First-principles data

- Ga5Sn (space group Cmmm, #65): DFT (r2SCAN) unscreened plasma energy of free electrons 10.92 eV, least unscreened plasma energy over polarisations 10.74 eV, lowest plasmon 13.55 eV, plasmonic quality −ε1/ε2 at 633 nm 1.9, sunlight absorbed by an opaque piece 10 %, daylight through a 10 nm film 8 %
- Pt2RhTi5 (space group P-4m2, #115): DFT (r2SCAN) unscreened plasma energy of free electrons 3.46 eV, least unscreened plasma energy over polarisations 2.69 eV, lowest plasmon 12.57 eV, sunlight absorbed by an opaque piece 40 %, daylight through a 10 nm film 21 %, width of hyperbolic range 0.00 eV
- Cu4Pd (space group P42/m, #84): DFT (r2SCAN) unscreened plasma energy of free electrons 6.40 eV, least unscreened plasma energy over polarisations 6.14 eV, plasmonic quality −ε1/ε2 at 633 nm 0.79, sunlight absorbed by an opaque piece 28 %, daylight through a 10 nm film 30 %, width of hyperbolic range 0.00 eV
- AsCu2MgSe4 (space group I-42m, #121): DFT (r2SCAN) unscreened plasma energy of free electrons 1.77 eV, least unscreened plasma energy over polarisations 1.55 eV, lowest plasmon 16.79 eV, interband onset 0.39 eV, sunlight absorbed by an opaque piece 70 %, daylight through a 10 nm film 43 %
- PdYZn4 (space group F-43m, #216): DFT (r2SCAN) unscreened plasma energy of free electrons 3.73 eV, lowest plasmon 12.61 eV, plasmonic quality −ε1/ε2 at 633 nm 0.14, sunlight absorbed by an opaque piece 42 %, daylight through a 10 nm film 17 %, mean interband ε2 from 800 to 2500 nm 24
- B4MoNbTa2 (space group Amm2, #38): DFT (r2SCAN) unscreened plasma energy of free electrons 5.05 eV, least unscreened plasma energy over polarisations 4.48 eV, lowest plasmon 23.87 eV, plasmonic quality −ε1/ε2 at 633 nm 0.06, sunlight absorbed by an opaque piece 41 %, daylight through a 10 nm film 23 %
- Sc2Pt4GaAl (space group P4/mmm): DFT (r2SCAN) unscreened plasma energy of free electrons 6.20 eV, least unscreened plasma energy over polarisations 6.13 eV, lowest plasmon 14.21 eV, plasmonic quality −ε1/ε2 at 633 nm 1.6, sunlight absorbed by an opaque piece 32 %, daylight through a 10 nm film 57 %
- Ag4Ga3InLa2 (space group P-4m2, #115): DFT (r2SCAN) unscreened plasma energy of free electrons 4.89 eV, least unscreened plasma energy over polarisations 4.41 eV, lowest plasmon 11.62 eV, plasmonic quality −ε1/ε2 at 633 nm 0.50, sunlight absorbed by an opaque piece 37 %, daylight through a 10 nm film 35 %
- NbPtAl (space group P63/mmc): DFT (r2SCAN) unscreened plasma energy of free electrons 5.34 eV, least unscreened plasma energy over polarisations 4.02 eV, lowest plasmon 19.21 eV, plasmonic quality −ε1/ε2 at 633 nm 0.25, sunlight absorbed by an opaque piece 35 %, daylight through a 10 nm film 20 %
- Ag9Mg2Sn (space group P4/mmm, #123): DFT (r2SCAN) unscreened plasma energy of free electrons 6.49 eV, least unscreened plasma energy over polarisations 4.97 eV, lowest plasmon 7.88 eV, plasmonic quality −ε1/ε2 at 633 nm 2.2, sunlight absorbed by an opaque piece 18 %, daylight through a 10 nm film 41 %
- ScTiGe4 (space group Amm2): DFT (r2SCAN) unscreened plasma energy of free electrons 3.90 eV, least unscreened plasma energy over polarisations 2.52 eV, lowest plasmon 17.59 eV, sunlight absorbed by an opaque piece 41 %, daylight through a 10 nm film 17 %, width of hyperbolic range 0.00 eV
- PPd8Ti2 (space group Immm, #71): DFT (r2SCAN) unscreened plasma energy of free electrons 2.82 eV, least unscreened plasma energy over polarisations 1.71 eV, sunlight absorbed by an opaque piece 43 %, daylight through a 10 nm film 14 %, width of hyperbolic range 0.00 eV, mean interband ε2 from 800 to 2500 nm 27